Ca2AgZn3Sn4 (P-4m2); r2SCAN meta-GGA; average Bader volume of Ca 16.1 Å³; average Bader volume of Ag 23.2 Å³; average Bader volume of Zn 19.8 Å³; average Bader volume of Sn 30.2 Å³
Zr2TaSe6 (#12); r²SCAN+rVV10; average Bader volume of Zr 13.2 Å³; average Bader volume of Ta 13.7 Å³; average Bader volume of Se 30.6 Å³
CoNi2Pt (Pmm2); r2SCAN meta-GGA; average Bader volume of Co 10.2 Å³; average Bader volume of Ni 10.6 Å³; average Bader volume of Pt 16.4 Å³
Ba2Au7Ge (#115); r2SCAN meta-GGA; average Bader volume of Ba 26.2 Å³; average Bader volume of Au 24.5 Å³; average Bader volume of Ge 20.6 Å³
RhPt3Sn2 (#26); r2SCAN meta-GGA; average Bader volume of Rh 16.8 Å³; average Bader volume of Pt 18.5 Å³; average Bader volume of Sn 14.5 Å³
Ni14RhPt (#38); r2SCAN meta-GGA; average Bader volume of Ni 10.7 Å³; average Bader volume of Rh 13.8 Å³; average Bader volume of Pt 15.8 Å³
V12CoGe3 (#47); r2SCAN meta-GGA; average Bader volume of V 11.5 Å³; average Bader volume of Co 16.0 Å³; average Bader volume of Ge 18.1 Å³
BaPd2GeAs (I4/mmm); r2SCAN meta-GGA; average Bader volume of Ba 24.3 Å³; average Bader volume of Pd 20.6 Å³; average Bader volume of Ge 18.8 Å³; average Bader volume of As 21.1 Å³
Hf4As3P (#164); r2SCAN meta-GGA; average Bader volume of Hf 13.9 Å³; average Bader volume of As 25.2 Å³; average Bader volume of P 22.7 Å³
PBr5 (#57); r²SCAN+rVV10; average Bader volume of P 13.3 Å³; average Bader volume of Br 36.3 Å³
Ag3Zn (#139); r2SCAN meta-GGA; average Bader volume of Ag 17.4 Å³; average Bader volume of Zn 13.8 Å³
C7H4CuN4O3 (P-1); r²SCAN+rVV10; average Bader volume of Cu 9.4 Å³; average Bader volume of C 8.9 Å³; average Bader volume of O 15.9 Å³; average Bader volume of N 18.6 Å³; average Bader volume of H 1.8 Å³
Ag2IF (Cmce); r²SCAN+rVV10; average Bader volume of Ag 18.1 Å³; average Bader volume of I 33.0 Å³; average Bader volume of F 13.9 Å³
MgRh6Sb4 (P-6m2); r2SCAN meta-GGA; average Bader volume of Mg 7.1 Å³; average Bader volume of Rh 18.4 Å³; average Bader volume of Sb 19.4 Å³
Ba3Fe2AlO9 (#164); r²SCAN+U; average Bader volume of Ba 19.7 Å³; average Bader volume of Fe 7.1 Å³; average Bader volume of Al 3.4 Å³; average Bader volume of O 12.0 Å³
ZrTi2NiPd3As4 (Pm); r2SCAN meta-GGA; average Bader volume of Zr 13.5 Å³; average Bader volume of Ti 10.7 Å³; average Bader volume of Ni 13.0 Å³; average Bader volume of Pd 17.8 Å³; average Bader volume of As 20.5 Å³